Q: What does PBEsol give for SnSi2C (space group R3m, no. 160)?
A: The highest zone-center phonon frequency of the computed cell is 715.7 cm-1.

Task: estimate the MACE-MPA-0 (machine-learned potential) result for CaDyIr2Al (space group C2, no. 5).
Answer: highest zone-center phonon frequency of the computed cell 335.7 cm-1